Simulation summary

trigonal Rb2NaFeH6 (space group #164) was studied in BEEF-vdW, where its density of states within about 0.2 eV of the Fermi energy equals 0.574 states/eV per atom, its spin polarisation of the electronic states near the Fermi level equals -100 %, its C11 equals -11.73 GPa, its C12 equals 49.23 GPa, its C13 equals -0.34 GPa and its C33 equals 47.03 GPa.
Within DFT-LDA, tetragonal ScMnPt2 (space group #123) is found to have a density of states within about 0.2 eV of the Fermi energy of 0.487 states/eV per atom, a mean Fermi velocity ⟨v_F⟩ of 3.863 10⁵ m/s, a spin polarisation of the electronic states near the Fermi level of -85.54 % and a maximum local spin moment of 3.625 μ_B.
tetragonal Pd5PbAs (space group #123) ((001) biaxial strain, ε_∥ = -2.4%, ε_⊥ = 0) was studied in OFR2 (remark: doubtful), where its density of states within about 0.2 eV of the Fermi energy equals 0.384 states/eV per atom.
NbV4Co (space group F-43m) was studied in hybrid DFT (HSE06), where its density of states within about 0.2 eV of the Fermi energy equals 0.549 states/eV per atom, its spin polarisation of the electronic states near the Fermi level equals 26.01 % and its maximum local spin moment equals 2.257 μ_B.
Within r²SCAN+SOC, orthorhombic Mg4Sn3 (space group #71) (strained +5.4% in shear between [100] and [010]) is found to have a density of states within about 0.2 eV of the Fermi energy of 0.369 states/eV per atom.
Within WC, Mg3LiCu2 (space group P4/mmm) (on the lattice of Mg3LiAg2) is found to have a density of states within about 0.2 eV of the Fermi energy of 0.359 states/eV per atom.
Within PBEsol+SOC, cubic MnNi7 (space group #225) (under an applied pressure of 8 GPa) is found to have a density of states within about 0.2 eV of the Fermi energy of 1.258 states/eV per atom, a maximum local spin moment of 3.077 μ_B and a largest single-atom μ_orb (magnitude) of 0.061 μ_B.
Within r²SCAN+rVV10, tetragonal VAu5Ag2 (space group #139) is found to have a density of states within about 0.2 eV of the Fermi energy of 0.492 states/eV per atom, a spin polarisation of the electronic states near the Fermi level of 38.15 %, a maximum local spin moment of 2.514 μ_B and an orbital contribution to the magnetic moment of the most magnetic element of 0.039 μ_B.
rhombohedral P4Se3 (tetraphosphorus triselenide) (space group #166) was studied in rev-vdW-DF2 (remark: doubtful: it relaxed to a cell whose proportions differ from the given one's by over 8%), where its density of states within about 0.2 eV of the Fermi energy equals 0.086 states/eV per atom.
Within DFT-LDA, a sheet of TiSnTeS3 (on the lattice of ZrSnTeS3) is found to have a density of states within about 0.2 eV of the Fermi energy of 0.238 states/eV per atom.
Within WC, cubic CrMn2Fe (space group #225) (remark: doubtful) is found to have a density of states within about 0.2 eV of the Fermi energy of 0.919 states/eV per atom, a mean Fermi velocity ⟨v_F⟩ of 1.563 10⁵ m/s, a spin polarisation of the electronic states near the Fermi level of 61.07 % and a maximum local spin moment of 2.416 μ_B.
Within DFT (PBEsol), Mn4Co5 (space group I4/mmm) is found to have a density of states within about 0.2 eV of the Fermi energy of 1.378 states/eV per atom, a spin polarisation of the electronic states near the Fermi level of 19.93 %, a G_H of 95.20 GPa, a Young's modulus E in the Hill approximation of 234.5 GPa, a C11 of 223.2 GPa and a C12 of 112.1 GPa.
tetragonal TiFe2AlO6 (space group #123) was studied in DFT (r2SCAN), where its density of states within about 0.2 eV of the Fermi energy equals 0.530 states/eV per atom, its spin polarisation of the electronic states near the Fermi level equals 27.69 % and its maximum local spin moment equals 3.041 μ_B.
Within DFT (PBEsol), Sr3Cd2O5 (space group Immm) is found to have a density of states within about 0.2 eV of the Fermi energy of 0.097 states/eV per atom.
Within r²SCAN+rVV10, rhombohedral Mo4S3 (space group #166) is found to have a density of states within about 0.2 eV of the Fermi energy of 0.579 states/eV per atom.
tetragonal LaPtPdIn2 (space group #129) (strained +2.25% in shear between [110] and [001]) was studied in OFR2 (remark: doubtful), where its density of states within about 0.2 eV of the Fermi energy equals 0.676 states/eV per atom.